Calculated properties

F4 Fe3 Mn1 Se4 [P3m1] | SevenNet-l3i5 (machine-learned potential) (remark: doubtful: it includes the strain energy of another functional's geometry) | formation energy referenced to the P3m1 phases of MnSeF and FeSeF: 2.358 meV/atom